DFT results

When Al-site Pb (Pb_{Al}) in Al2Ag3La (space group P6/mmm) (site fraction 1/12) is calculated with PET-OMat-S (machine-learned potential), the substitution energy is 0.93 eV. When O-site P (P_{O}) (site 2 of 2) in ScY3O6 (space group R-3) (site fraction 1/24) is calculated with GGA-PBEsol, the substitution energy is 6.83 eV. When Ga-site Pb (Pb_{Ga}) (site 1 of 3) in Ga4InPt3La2 (space group C222) (site fraction 1/12) is calculated with rMS-RPBEl (remark: doubtful: it includes the strain energy of another functional's geometry), the substitution energy is 1.25 eV. We ran GGA-PBEsol on Fe-site Co (Co_{Fe}) (site 1 of 4) in Fe8CrNb3 (space group Cm) (site fraction 1/24) (remark: doubtful) and found that its substitution energy is 0.03 eV. When Hf-site Sn (Sn_{Hf}) in Zr3HfN2 (space group Cmmm) (site fraction 1/4) is calculated with r2SCAN+SOC, the substitution energy is 3.01 eV. When Si substituting for Ga (site 3 of 6) in Ga6AlP6As (space group R3m) (1 in 18) is calculated with r2SCAN+D4+SOC (remark: doubtful: it includes the strain energy of another functional's geometry), the substitution energy is 1.81 eV. We ran GGA-PBEsol on In-site Mg (Mg_{In}) in InAuHf (space group P-6m2) (site fraction 1/12) (remark: doubtful) and found that its substitution energy is 0.20 eV. We ran optPBE-vdW on Bi-site Ag (Ag_{Bi}) in BiNi2ZrSc4 (space group Fmmm) (site fraction 1/4) (remark: doubtful: it includes the strain energy of another functional's geometry) and found that its substitution energy is 1.10 eV. We ran DFT-LDA on Al-site Si (Si_{Al}) (next to 6 Al and 4 Ni) in Al7Ni5Ca (space group C2) (site fraction 1/14) (remark: doubtful: it includes the strain energy of another functional's geometry) and found that its substitution energy is -0.27 eV. When Ga-site Sn (Sn_{Ga}) (next to 1 P and 3 Sb) in Ga8P3As2Sb3 (space group P3m1) (site fraction 1/24) is calculated with r2SCAN meta-GGA, the substitution energy is 1.53 eV. When Cd substituting for Zn in Mg5ZnO6 (space group R32) (1 in 4) is calculated with MACE-MPA-0 (machine-learned potential), the substitution energy is 1.25 eV. When Cd-site Ga (Ga_{Cd}) in Zn2CdS3 (space group Imm2) (site fraction 1/5) is calculated with DFT-LDA (remark: doubtful: it includes the strain energy of another functional's geometry), the substitution energy is 1.07 eV. When S-site Te (Te_{S}) in Nb5S4 (space group I4/m) (site fraction 1/12) is calculated with GGA-PBEsol, the substitution energy is 1.64 eV. We ran GGA-PBEsol on Pt-site Ni (Ni_{Pt}) in PtMn3Nb2 (space group R-3m) (site fraction 1/4) and found that its substitution energy is 0.38 eV. We ran GGA-PBEsol on O-site F (F_{O}) (next to 6 Ba) in NiBa3O5 (space group I4/mcm) (site fraction 1/20) and found that its substitution energy is -3.27 eV. We ran MS0 on Si-site Be (Be_{Si}) (site 1 of 2) in SiO2 (space group P-1) (site fraction 1/12) (remark: doubtful: it includes the strain energy of another functional's geometry) and found that its substitution energy is 5.53 eV. When Al-site Ge (Ge_{Al}) in sodalite-type Al6Sr4O12S (site fraction 1/12) is calculated with r2SCAN meta-GGA, the substitution energy is 6.02 eV. We ran HSE06 hybrid DFT on Al-site Hg (Hg_{Al}) in AlBiO3 (space group P4mm) (site fraction 1/8) (remark: doubtful: it includes the strain energy of another functional's geometry) and found that its substitution energy is 9.60 eV. When Y substituting for In in delafossite CuInO2 (space group R-3m) (1 in 7) is calculated with r2SCAN meta-GGA, the substitution energy is -4.80 eV. We ran PET-MAD-S 1.6 (machine-learned potential) on Cl substituting for Se (next to 6 Pb) in Pb4SnS3Se2 (space group Cm) (1 in 6) and found that its substitution energy is -0.52 eV. When vanadium-site Sn (Sn_{V}) in W2V (space group I4/mmm) (site fraction 1/9) is calculated with GGA-PBEsol, the substitution energy is 2.31 eV. When Ir-site Sb (Sb_{Ir}) in IrGe4 (space group P3121) (site fraction 1/6) is calculated with HSE06 hybrid DFT (remark: doubtful: it includes the strain energy of another functional's geometry), the substitution energy is 4.13 eV. When As-site Si (Si_{As}) (site 1 of 2) in In3As2Sb (space group P63mc) (site fraction 1/12) is calculated with mBEEF, the substitution energy is 1.50 eV. When Pb-site Na (Na_{Pb}) (next to 3 Se and 3 Te) in Pb4SSe2Te (space group R3m) (site fraction 1/16) is calculated with GGA-PBEsol, the substitution energy is -0.44 eV.